Crystal & Symmetry & Case & Theory & Remark & Result \\
\hline
ZrCo3B2 & R-3m & r2SCAN structure & PBEsol + Boltzmann transport with a constant mean free path & not checked against measurements & transverse Lorentz-force magnetoresistance Δρ/ρ (mean over three axes, B × MFP = 100 T nm) 1.7 %; transverse Lorentz-force magnetoresistance Δρ/ρ (mean over three axes, B × MFP = 1000 T nm) 34 %; longitudinal orbital magnetoresistance Δρ/ρ at Bℓ = 100 T nm, averaged over three axes 0.79 %; longitudinal orbital magnetoresistance Δρ/ρ at Bℓ = 1000 T nm, averaged over three axes 12 % \\
clean Mo(110) & - & reaction MoO2Cl2 → MoO2Cl* + Cl* at a full inhibitor layer of ethanethiol (bound by EtSH → C2H5S* + ½ H2; 5.9 per nm²), supercell area 1.54 nm², p_gas = 10 Pa & transition-state theory on optB88-vdW//r2SCAN+rVV10 & not checked against measurements; from a constrained structure, not a true saddle; the adsorbed precursor is ionized, so this holds only at about one per cell; the top may be a constrained point on the way into the layer; with estimated vibrations & decadic logarithm of the rate coefficient in s⁻¹ for reaction out of the adsorbed state at 400 °C 2.9 \\